Simulation summary

With evGW@r2SCAN, we obtain for BaOsGeO6 [P-31c] a computed energy band gap of 1.63 eV.

With sX-LDA, we obtain for orthorhombic PbSnO2 [Pmmn] (constrained to the BaSnO2 lattice) a computed energy band gap of 1.00 eV.

With HSE06+D3, we obtain for triclinic C6H11NO5 [P1] (at p = 4 GPa) a computed energy band gap of 6.42 eV.

Calculations on Ba2Sc2O5 [Pbam] (at 6 GPa) with RS-DDH yield a computed energy band gap of 4.82 eV.

Calculations on tetragonal BaCuPSe4 [I-4] with hybrid DFT (HSE06) yield a computed energy band gap of 2.31 eV.

Calculations on tetragonal PdNiSi [P4/nmm] with hybrid DFT (HSE06) yield a computed energy band gap of 0.00 eV.

With DFT (r2SCAN), we obtain for tetragonal RuNiPt6 [I4/mmm] a computed energy band gap of 0.00 eV.

With HSE12s, we obtain for RhNi2Cu2Al5 [P4mm] (+0.5% biaxial strain in the (001) plane) a computed energy band gap of 0.00 eV.

Calculations on Ge2SeTe [Pmn21] (+2.4% biaxial strain in the (010) plane) with GLLB-SC yield a computed energy band gap of 1.26 eV.

With DFT (r2SCAN), we obtain for cubic TaRuPd4 [F-43m] a computed energy band gap of 0.00 eV.

Calculations on tetragonal Fe6Cu3PdNi2 [P4/mmm] (-0.75% (001) biaxial strain) with DFT (r2SCAN) yield a computed energy band gap of 0.00 eV.

Calculations on monoclinic Hf2Ti6SiGe3 [C2] with DFT-LDA yield a computed energy band gap of 0.00 eV.